Computed values

At the DD-RSH-CAM level, Mg<sub>2</sub>HgZnS<sub>4</sub> (Cm, no. 8) shows a computed band gap E<sub>g</sub> of 3.0 eV.

At the HSE06 hybrid DFT level, Mg<sub>3</sub>Ag<sub>4</sub>Al (I4/mmm, no. 139) (in the Mg<sub>3</sub>Pd<sub>4</sub>Al lattice) shows a computed band gap E<sub>g</sub> of 0.0 eV.

At the HSE06 hybrid DFT level, PbS<sub>2</sub> (P2<sub>1</sub>/c, no. 14) shows a computed band gap E<sub>g</sub> of 1.6 eV.

According to MS-PBEl, CsRbSb2O5 (P1) (lattice fixed to that of CsRbBi2O5) has a computed band gap E<sub>g</sub> of 3.2 eV.